Calculated properties

crystal & space group & system & functional & remark & result \\
\hline
trigonal Ta$_{2}$N & P$\bar{3}$1m & interstitial carbon atom (C$_\text{i}$), most stable site, C takes a site of N and pushes that atom out, C next to 6 Ta, host N displaced off the lattice sites & r2SCAN meta-GGA & - & QTAIM atomic charge q(C) -1.98 e; Bader atomic volume of carbon 10.6 Å³ \\
wurtzite ZnO & P63mc & Tc on Zn's site, charge +2, spin 1/2, about Cs symmetry, nucleus: O with 3 Zn at 1.95 to 1.97 Å and 1 Tc at 2.15 Å, 2.15 Å from the atom with the most spin & DD-PBE0 on HSE06 geometries & the ground state is unsure & ¹⁷O quadrupole coupling constant 0.65 MHz; atomic spin population (Voronoi partitioning) 0.011 electrons \\
amorphous oxide of Ga and Zn in the atomic ratio 5:1 & - & metal with a share of the trapped electrons at an O vacancy holding one H (charge -1; with two electrons trapped on metals) & LAK ΔSCF on r2SCAN geometries & not checked against measurements; a learned potential made the glass; some sites include a lasting rearrangement of the glass & 1-sigma scatter of the Ga 2p core-electron binding energy shift (ΔCEBE) across 52 sites where the atom concerned is gallium 0.24 eV \\
neutral aqueous hydrolysis of Si(OH)$_{2}$F–OSi(OH)$_{3}$ (a cluster mimicking SiO$_{2}$) at the Si–O bond & - & no further explicit waters, etchant at 1 mol/L, associative path & B3LYP-D4/C-PCM & this method missed its lab check & Gibbs free energy at 25 °C of the upper point relative to the lower point (points taken from the ωB97M-V barrier) 125.8 kJ/mol \\
w-AlN & - & complex of a titanium-on-aluminum substitution and an oxygen-on-nitrogen substitution (Ti$_\text{Al}$–O$_\text{N}$), charge -1, spin 3/2, about C1 symmetry, nucleus: Al with 4 N at 1.81 to 1.90 Å, 3.2 Å from the atom with the most spin & r2SCAN on HSE06 geometries & the isotropic part lacks core polarization & isotropic hyperfine parameter a for ²⁷Al 13.7 MHz; ²⁷Al dipolar hyperfine coupling b (A$_{∥}$ = a$_{iso}$ + 2b) 0.79 MHz \\
reaction CN* → C* + N* on Al/Co-terminated CoAl(110) precovered with 6.6 Al(CH3) per nm² & - & 0.91 nm² cell & rev-vdW-DF2 & not checked against measurements; the program warned about an electronic state & reaction energy for separately adsorbed reactants and products 0.64 eV \\
amorphous oxide with a metal composition of In:Ga:Zn = 5:1:6 & - & Zn atom (neighbours O at 1.88, 1.90 and 2.13 Å; H at 1.63 Å; nearest metal Zn at 2.78 Å; 1.63 Å from the defect) at an O vacancy holding one H (charge -1; as H on metal; the missing O was bonded to 1 In and 2 Zn; nearest metals Zn at 1.9 Å, Zn at 2.0 Å, In at 2.4 Å, In at 2.7 Å and Zn at 2.8 Å) & r2SCAN ΔSCF & not checked against measurements; a learned potential made the glass; metals trap two of the electrons, and in HSE06 such forms are almost never as stable as charge +1; without the cell's charged background, about 0.2 eV higher per unit of positive charge & E$_{B}$(Zn 2p) − ⟨E$_{B}$(Zn 2p, defect-free film)⟩ 0.36 eV \\
diamond cubic Si & - & complex of the silicon self-interstitial and a substitutional boron dopant (Si$_\text{i}$–B$_\text{Si}$), net spin 1 μB at charge 0 and 0 μB at charge -1 & r2SCAN meta-GGA & one charge is never the lowest (negative U) & mass-weighted displacement ΔQ between charge states 0 and -1 2.01 amu^½ Å; maximum atomic displacement between charge states 0 and -1 0.24 Å \\
m-ZrO$_{2}$ & - & complex of a lanthanum-on-zirconium substitution and a chlorine-on-oxygen substitution (La$_\text{Zr}$–Cl$_\text{O}$), charge -1, spin 1/2, on the O site with 3 Zr at a mean 2.09 Å, about C1 symmetry, nucleus: La with 6 O at 2.24 to 2.47 Å and 1 Cl at 2.78 Å, part of the defect, 3.66 Å from the atom with the most spin & r2SCAN on HSE06 geometries & - & atomic spin population (Voronoi partitioning) 0.003 electrons \\
polar orthorhombic (Pca21) HfO2 with Sc on 12.5% of the cation sites and compensating vacancies on 3.12% of the O sites & - & clamped to the polar phase's (111) plane at -2% biaxial strain, in its own lowest orientation, one quasi-random Hf28Sc4O62 cell & r2SCAN meta-GGA & not checked against measurements & total energy difference with respect to the Pca2_1 ferroelectric film -1.2 meV per formula unit \\
cubic BN & F$\bar{4}$3m & magnesium-on-boron substitution (Mg$_\text{B}$), net spin 2 μB at charge +1 and 1 μB at charge 0 & HSE06 hybrid DFT & - & mass-weighted displacement ΔQ between charge states +1 and 0 0.42 amu^½ Å; maximum atomic displacement between charge states +1 and 0 0.04 Å \\
bare Cu2O(111) & - & reaction TiCl4 → TiCl3* + Cl* (dissociative adsorption), 1.24 nm² cell & RPBE//r2SCAN+rVV10 & not checked against measurements; includes a rearrangement of the surface; other bonds change too & reactant adsorption energy (negative if bound) -1.31 eV \\
cubic Ir & Fm$\bar{3}$m & Si-O complex (substitutional Si and off-center substitutional O on two Ir sites), 108-site supercell, 2.97 Å apart, on lattice sites 2.72 Å apart, sharing 1 host neighbour, O beside 3 Ir & PBEsol on rescaled r2SCAN geometries & the same calculation in r2SCAN missed its lab check on indium's pairs in Cu and Ag; may include binding to the vacancy beside O; the interaction reaches far, so further shells and periodic images may matter & binding energy (positive for attraction) 0.259 eV \\
crystalline GaAlAs$_{2}$ (P-4m2) with 3.4×10²⁰ cm⁻³ of C impurities at 1.56% As-site occupancy & - & ordered alloy, periodic array of neutral dopants, at the undoped r2SCAN lattice, no spin-orbit coupling & LAK on r2SCAN geometries & the same calculation in HSE06 missed its lab check & calculated doping-induced change in the separation of the host-like conduction and valence band edges -0.025 eV \\
amorphous oxide of In and Ga in the atomic ratio 3:1 & - & Ga atom (bonded to 4 O; 3.59 Å from the defect) at an O vacancy holding one H (charge +1; as H on metal; the missing O was bonded to 3 In and 1 Ga; nearest metals Ga at 1.8 Å, In at 2.2 Å, In at 2.3 Å, In at 2.8 Å and Ga at 3.4 Å) & r2SCAN meta-GGA & not checked against measurements; a learned potential made the glass; without the cell's charged background, about 0.2 eV higher per unit of positive charge; with the core hole its sign may differ & initial-state Ga 1s core-level shift (CLS) from the mean Ga binding energy in the defect-free film 0.12 eV; initial-state Ga 1s core-level shift (CLS) from the same atom's binding energy in the pristine structure 0.01 eV \\
SiH$_{2}$N(CH$_{3}$)$_{2}$(ads) → N(CH$_{3}$)$_{2}$(ads) + SiH$_{2}$(ads) on mixed-terminated (Si/Ti) Ti$_{5}$Si$_{3}$(0001) & - & - & RPBE//rev-vdW-DF2 & not checked against measurements; the program warned about an electronic state & reaction energy for separately adsorbed reactants and products 0.40 eV \\
cubic AlAs & F$\bar{4}$3m & in shear on (110) along [001], other stresses relaxed & r2SCAN meta-GGA & - & shortest interatomic distance d(Al–As) at the highest stress for pairs that were neighbours before straining 2.4 Å; largest separation of initially neighbouring aluminum and arsenic atoms at the highest stress reached 2.71 Å \\
diffusion of Pt in the plane of the coincidence interface of Cu(111) with Si-terminated 3C-SiC(111) & - & matched at 13:9 surface cells, rotated by 13.9°, SiC strained by -1.4% and -1.4% & RPBE & the same calculation in r2SCAN missed its lab check; an idealized interface & energy of Pt in the substitutional position above its ground-state configuration there 0.00 eV; ΔE(Pt_Cu–V_Cu) vs. the lowest-energy Pt configuration there 0.91 eV \\
Ta(CH$_{3}$)$_{3}$Cl$_{2}$* → Ta(CH$_{2}$)(CH$_{3}$)$_{2}$Cl$_{2}$* + H* on TaSi$_{2}$(10$\bar{1}$2), Si-terminated, 3.9 N(CH$_{3}$)$_{2}$ nm⁻² precoverage & - & 1.53 nm² cell & RPBE//rev-vdW-DF2 & the surface itself rearranges; the layer rearranges into a higher form than its reference, and a lower one may exist; getting through the layer probably has a higher barrier; it binds differently on the clean surface & coverage-induced shift of the transition-state energy from its clean-surface value, both relative to the gas phase 3.20 eV \\
H interstitial near the Si$_{3}$N$_{4}$/GaN(1$\bar{1}$00) interface & - & 0.8 Å into the amorphous Si3N4 from interface 2, bonded to 1 N at charge +1, bonded to 1 Ga + 1 Si at charge -1 & TASK & one site in one model; shallow levels aren't counted & stable charge state at the VBM of GaN 1 e; q(E$_{F}$ = E$_{CBM}$), GaN -1 e \\
monoclinic HfO$_{2}$ & - & complex of a tin-on-hafnium substitution and a tin-on-hafnium substitution (Sn$_\text{Hf}$–Sn$_\text{Hf}$), charge +1, spin 1/2, about C1 symmetry, nucleus: Sn with 7 O at 2.03 to 2.36 Å, part of the defect, 2.17 Å from the atom with the most spin & PBEsol on HSE06 geometries & - & atomic spin population (Voronoi partitioning) -0.005 electrons \\
TaN & P-62m & dissolved Bi, rich limits set by the pure elements or spontaneous vacancies, ignoring other compounds & optB86b-vdW on r2SCAN geometries & the same calculation in r2SCAN missed its lab check; may not be converged with the cell's size; this route is in doubt & equilibrium activation energy for diffusion by the Ta vacancy mechanism, relative to its most stable site (Ta-rich limit) 7.46 eV; Q (V_Ta mechanism, equilibrium, N-rich, from the most stable site) 4.78 eV \\
stibnite Sb$_{2}$S$_{3}$ & Pnma & silicon-on-sulfur substitution (Si$_\text{S}$), on the 4c site with 3 Sb neighbours at a mean 2.75 Å & HSE06 hybrid DFT & - & d$_{min}$(Si–S), q = +4 2.14 Å; off-center displacement of Si (charge state +4) 2.36 Å; d$_{min}$(Si–S), q = 0 2.25 Å; off-center displacement of Si (charge state 0) 0.66 Å; d$_{min}$(Si–Sb), q = -2 2.64 Å; off-center displacement of Si (charge state -2) 0.24 Å \\
bixbyite Y$_{2}$O$_{3}$ & - & antimony-on-yttrium substitution (Sb$_\text{Y}$), charge -3, spin 1/2, on the Y site with 6 O at a mean 2.28 Å, about C2 symmetry, nucleus: O with 4 Y at 2.19 to 2.33 Å, 3.73 Å from the atom with the most spin, mean of 2 alike & HSE06 hybrid DFT & this charge is never the stable one & ¹⁷O isotropic hyperfine coupling constant -15.5 MHz; anisotropic ¹⁷O hyperfine coupling constant b (A∥ = a + 2b) -4.02 MHz; ¹⁷O quadrupole coupling constant -0.56 MHz; EFG asymmetry (V$_{xx}$ − V$_{yy}$)/V$_{zz}$ 0.41; atomic spin population (Voronoi partitioning) 0.048 electrons; site-projected net spin of s character (PAW sphere) 0.002 electrons \\